Simulation summary

crystal  case  method  remark  adsorbate-induced shift in the spin moment of the FM slab [μB per molecule]
bare Ni(111)  ordered monolayer of the alkyne C8H6 (R-C≡CH → RCC* + ½ H2, R = phenyl), 3.21 molecules per nm², 1 per cell  rev-vdW-DF2  not checked against measurements; uncertain by about 0.2 μB  -1.2